First-principles data

Compound, Space group, Case, Theory, Remark, Result
nickel monoaluminide, "Pm-3m, no. 221", "randomly distributed substitutional Ti on Al sites, mean over directions with stationary atoms, defect-to-lattice-site ratio 6.1:100, or 12% of the aluminum positions", PBEsol + Kubo-Greenwood, -, residual resistivity 42.0 μΩ cm; residual resistivity per defect concentration 6.8 μΩ cm per % of sites
"SiHCl3* → SiCl3* + H* step on RhSi(011) with Si termination, MnP prototype, axes b < a < c, and 20.2 Rh per nm² preadsorbed", -, cell cross-section 1.58 nm^2, optB88-vdW//rev-vdW-DF2, "the same calculation in rev-vdW-DF2 missed its lab check on clean surfaces' barriers; the path may rise further; only an estimate, as no saddle converged; further bonds break past the saddle", energy of the transition state relative to the gas-phase reactant -0.68 eV
the reactant complex of the gas-phase protolysis Si(CH3)2(OH)2 + H2O → Si(CH3)(OH)3 + CH4, -, singlet, ωB97X-D3(BJ), -, Si-C distance (bond that the reaction breaks) 1.86 Å; Si-C Mayer bond order (bond that the reaction breaks) 1.14; H-O distance (bond that the reaction breaks) 0.97 Å; H-O Mayer bond order (bond that the reaction breaks) 0.97; Si-O distance (bond that the reaction forms) 3.28 Å; Si-O Mayer bond order (bond that the reaction forms) 0.05
gallium(III) phosphide, -, "complex formed by N incorporated on the P sublattice and a Ga vacancy, charge -3, C3v symmetry, local vibrational mode: the 2nd highest of 2, in a phonon gap", RPBE at r2SCAN's lattice, "its lab check passed, but had no case like this", "harmonic wavenumber (64-site cell, one k-point) 294 cm-1"
indium gallium zinc oxide, "R3m, no. 160", "As at an interstitial site, modeled as ordered, net charge +3 per defect, ignoring phonon scattering by free carriers, mean over all directions", r2SCAN + T-matrix and Boltzmann transport, "this method missed its lab check on dopants that give free carriers; the defect's scattering is probably a little low; the real, disordered material conducts heat much less well; rough, as an atom is too loosely held to be harmonic", threshold defect concentration (lowering the lattice thermal conductivity at 300 K by 10%) 5.4e+18 cm⁻³; threshold defect concentration (lowering the lattice thermal conductivity at 300 K by 50%) 9.9e+19 cm⁻³
Ti2AlN, "P6_3/mmc, no. 194", "MAX phase, relaxed shear along [1-100] on (0001)", DFT (r2SCAN), -, "lowest phonon frequency (over a small supercell's wavevectors without the translations, negative if imaginary, at 12.2% shear strain) 0.42 THz"
amorphous Ga-Zn-O with Ga:Zn = 1:2, -, "Zn atom (with a share of the trapped electrons; neighbours O at 1.97, 2.02 and 2.18 Å; nearest metal Zn at 2.45 Å; 1.6 Å from the defect) at an O vacancy with one H 3.9 Å away (charge -1; as H on metal; the missing O was bonded to 1 Ga and 3 Zn; the metals nearest to the vacant site are Zn at 1.5 Å, Zn at 1.6 Å, Zn at 1.8 Å, Zn at 2.0 Å and Zn at 3.3 Å)", DFT (r2SCAN), "such values missed their lab check; a learned potential made the glass; metals trap two of the electrons, and in HSE06 such forms are almost never as stable as charge +1", quadrupole coupling C_Q of ⁶⁷Zn -20.9 MHz; field-gradient asymmetry η 0.78
ferroelectric Pca2_1 HfO2(001) film sandwiched between Ti-terminated TiN(111) electrodes under short-circuit conditions, -, "8 cation planes thick, rock-salt TiN strained to fit the film, abrupt single-domain model, polarization counted from cubic fluorite, with 1/2 O removed and 1/2 N added for each outermost cation at its top interface, polarized toward the top interface", PBEsol with a finer k-mesh on r2SCAN+rVV10 geometries, "the same calculation in HSE06 missed its lab check; a band edge is near the Fermi level in r2SCAN+rVV10, so carriers may spill into the film; electrons in the film probably pin an interface's barrier", electron barrier (interface that the polarization points away from) 0.87 eV; electron barrier (interface that the polarization points toward) 0.27 eV; hole barrier (interface that the polarization points away from) 3.47 eV; hole barrier (interface that the polarization points toward) 4.07 eV
amorphous In-Ga-Zn oxide (In:Ga:Zn = 1:3:2), -, "Ga atom (bonded to 4 O; 3.56 Å from the defect) at an O vacancy (charge +2; the missing O was bonded to 2 In, 1 Ga and 1 Zn; nearest metals Zn at 2.2 Å, In at 2.3 Å, In at 2.3 Å, Ga at 2.9 Å and Ga at 3.2 Å)", DFT (r2SCAN), "such values missed their lab check; a learned potential made the glass; the sign means little, as η is near 1", quadrupole coupling C_Q of ⁷¹Ga -17.7 MHz; field-gradient asymmetry η 0.97
interstitial Sn in amorphous HfO2, -, averaged over the lowest-energy site in each cell, r2SCAN+rVV10 on r2SCAN geometries, not checked against measurements; a learned potential made the glass, transition level above valence band (+4/+2) 1.53 eV
outward H diffusion at Ir(111), -, "10.3 H/nm² adlayer (6/cell), weakest-bound atom, 2.15–4.3 Å deep → subsurface ≤ 2.15 Å deep, most stable site of each range, rest on the surface", BEEF-vdW on rescaled rev-vdW-DF2 geometries, "not checked against measurements; not the effective barrier, as the route passes a lower minimum that would trap the atom", energy of the saddle point relative to the starting site (without zero-point energy) 0.27 eV
hexagonal La2O3, P-3m1, "Y on La's site next to a vacancy of O, charge -1, spin 1/2, on the O site with 6 La at a mean 2.73 Å, about C1 symmetry, nucleus: La with 7 O at 2.31 to 2.77 Å, 3.96 Å from the atom with the most spin", hybrid DFT (HSE06), this charge is never the stable one; the defect's images may have set the spin's place; the isotropic part lacks core polarization, principal ¹³⁹La hyperfine value (smallest in size) 13.8 MHz; principal ¹³⁹La hyperfine value (middle in size) 14.4 MHz; principal ¹³⁹La hyperfine value (largest in size) 15.0 MHz
alpha-quartz germanium oxide, "P3_121, no. 152", "Ge vacancy, net spin moment: 1 μB for charge -1, 0 μB for charge -2, metastable defect configuration for charge -1", DD-r2SCAN, one charge is never the lowest (negative U); such values missed their lab check, vertical emission energy if radiative (electron capture at charge -1) 1.06 eV; vertical photoionization energy (electron release from charge -2) 5.33 eV; vertical emission energy if radiative (hole capture at charge -2) 2.50 eV; vertical photoionization energy (hole release from charge -1) 6.76 eV
baddeleyite (zirconium oxide), -, "complex formed by La incorporated on the Zr sublattice and N incorporated on the O sublattice, charge +1, spin 1/2, on the O site with 3 Zr at a mean 2.09 Å, about C1 symmetry, nucleus: Zr with 7 O at 2.06 to 2.33 Å, 3.22 Å from the atom with the most spin", DD-PBE0 on HSE06 geometries, -, quadrupole coupling eQVzz/h of ⁹¹Zr -50.3 MHz; net spin on the atom (in its Voronoi cell) 0.007 electrons
reaction Rh(EtCp)(chd)* → Rh(cyclo[C(CHCH3)CHCHCHCH])(chd)* + H* on Rh(111) precovered with 1.3 (EtCp) per nm², -, "1.57 nm² cell, chd: 1,3-cyclohexadiene", harmonic transition-state theory on RPBE//rev-vdW-DF2, "may be too fast, as any rise to the separated fragments isn't counted; the reactant is unbound in this method, so this means little", log10 of the forward rate constant in s⁻¹ (200 °C) 6.7; log10 of the forward rate constant in s⁻¹ (300 °C) 7.8; log10 of the forward rate constant in s⁻¹ (400 °C) 8.5
molybdenum mononitride, "Pnma, no. 62", "vacancy-mediated Fe diffusion, Mo-site substitution plus Mo vacancy, b < c < a cell convention, element-rich limits at the elemental phases or spontaneous vacancy onset, ignoring other compounds", PBEsol on r2SCAN geometries, "the same calculation in r2SCAN missed its lab check; the perfect host can distort, which makes this less sure; diffusion in real samples may be far faster", activation energy of diffusion with equilibrium vacancies (Mo-rich) 3.51 eV; activation energy of diffusion with equilibrium vacancies (N-rich) 2.44 eV